Ru3Pt5 in P4/mmm by PET-OMat-S (machine-learned potential) -> formation energy 0.02 eV atom⁻¹